Calculated properties

According to DFT-r2SCAN, tetragonal Cu2AgAsS4 [I-42m] has a density ρ of 4.68 g/cm3, an energy relative to the most stable decomposition products of 21 meV/atom and a cohesive energy per atom of 3.41 eV/atom.
According to DFT-r2SCAN, tetragonal CdRb2GeSe4 [I-42m] has a density ρ of 4.65 g/cm3, an energy relative to the most stable decomposition products of 4 meV/atom and a cohesive energy per atom of 3.03 eV/atom.